First-principles data

When cubic YHO (F-43m, #216) is calculated with r2SCAN, the Bader partial charge averaged over Y sites is 2.16 e, the Bader partial charge averaged over O sites is -1.45 e and the Bader partial charge averaged over H sites is -0.71 e.

When Ni3TeSe (P21/m, #11) is calculated with r2SCAN, the Bader partial charge averaged over Ni sites is 0.18 e, the Bader partial charge averaged over Te sites is -0.06 e and the Bader partial charge averaged over Se sites is -0.49 e.